compound	case	functional	remark	result
short-circuited TiN(111)/HfO₂(001)/TiN(111) capacitor with a polar Pca2_1 film and Ti-terminated electrodes	8 cation planes thick, rock-salt TiN strained to fit the film, abrupt single-domain model, polarization counted from cubic fluorite, with 1 O added for each outermost cation at its top interface, polarized away from the top interface, planes counted from the interface that the polarization points away from	r2SCAN+rVV10	not checked against measurements	mean net Bader charge on the cations of cation layer 7 2.64 e; mean net Bader charge on the cations of cation layer 8 1.91 e
amorphous gallium-zinc oxide (1:1 Ga:Zn)	Zn atom (bonded to 4 O; 3.60 Å from the defect) at interstitial H (charge -1; as a hydroxyl; nearest metals Zn at 2.4 Å, Ga at 2.5 Å, Ga at 2.6 Å, Zn at 2.6 Å and Ga at 2.9 Å)	HSE06 on r2SCAN geometries	such values missed their lab check; a learned potential made the glass; metals trap two of the electrons	⁶⁷Zn quadrupolar coupling constant C_Q -16.9 MHz
amorphous gallium-zinc oxide (5:1 Ga:Zn)	O atom (bonded to 2 Ga and 2 Zn at 1.83 to 2.22 Å), pristine structure from quench run 3	LAK on r2SCAN geometries	such values missed their lab check; a learned potential made the glass; the sign means little, as η is near 1	oxygen-17 quadrupolar coupling C_Q -3.15 MHz
amorphous In-Ga-Zn-O (In:Ga:Zn = 2:3:1)	In atom (bonded to 6 O; 3.69 Å from the defect) at an O vacancy (charge +2; the missing O was bonded to 1 In and 2 Ga; nearest metals Ga at 1.9 Å, In at 2.0 Å, Ga at 2.2 Å, In at 2.9 Å and Ga at 3.6 Å)	DFT (r2SCAN)	not checked against measurements; a learned potential made the glass; includes a lasting rearrangement of the glass; without the cell's charged background, about 0.2 eV higher per unit of positive charge; with the core hole its sign may differ	initial-state In 1s core-level shift (CLS) from the mean In binding energy in the defect-free film -0.15 eV; initial-state In 1s core-level shift (CLS) from the same atom's binding energy in the pristine structure 0.14 eV
clean (110) facet of rutile-structured TiO₂	etch step *OH + *OH → *O + H2O(g) (H2O forming from OH and a neighbouring OH; once the site has reacted with 2 HCl), surface area of 1.15 nm² per cell	transition-state theory on ωB97M-V//r2SCAN+rVV10	not checked against measurements; sensitive to the slab's thickness; the initial surface may have a lower form; the products lie above the transition state	decimal logarithm of the rate constant for surmounting the barrier (s⁻¹) at T = 25 °C -13.2; decimal logarithm of the rate constant for surmounting the barrier (s⁻¹) at T = 250 °C -1.9; decimal logarithm of the rate constant for surmounting the barrier (s⁻¹) at T = 600 °C 4.1
elementary step SiH₃Cl* → SiH₂Cl* + H* on the Si termination of TaSi₂(10-12) at 7.9 nm⁻² Br precoverage	in-plane cell area 1.53 nm²	harmonic transition-state theory on RPBE//rev-vdW-DF2	the surface itself rearranges; the layer rearranges into a higher form than its reference, and a lower one may exist; an adsorbed state may be short-lived; the layer has a lower arrangement that the search missed; may include a further rebuilding of the surface	log10 of the reverse rate constant in s⁻¹ at 300 °C, per site at unit coverages 4.7
amorphous In-Ga-Zn-O (In:Ga:Zn = 4:2:3)	O atom (bonded to 1 In, 1 Ga and 1 Zn; 2.69 Å from the defect) at interstitial H (charge -1; as H on metal; nearest metals Zn at 1.6 Å, In at 2.0 Å, Zn at 2.7 Å, Zn at 2.8 Å and Zn at 3.1 Å)	DFT (r2SCAN)	not checked against measurements; a learned potential made the glass; usually not the lowest form at this charge; includes a lasting rearrangement of the glass; without the cell's charged background, about 0.2 eV higher per unit of positive charge; with the core hole its sign may differ	initial-state O 1s core-level shift (CLS) from the mean O binding energy in the defect-free film -0.84 eV; initial-state O 1s core-level shift (CLS) from the same atom's binding energy in the pristine structure -0.38 eV
surface-chlorinated monoclinic HfO₂(-111) (Cl coverage: 9.2 atoms/nm²)	ligand transfer Cl* + H(Me2amd) → Me2amd* + HCl (Me2amd = N,N'-dimethylacetamidinate), which hands Me2amd to a top Hf atom (originally bonded to 4 O and 3 Cl), surface area of 1.31 nm² per cell	ωB97M-V//r2SCAN+rVV10	not checked against measurements; a far lower form of the product probably exists; a surface atom is also pulled from its site; includes the strain of a crowded layer	final-state energy before desorption, relative to the separated reactants 1.70 eV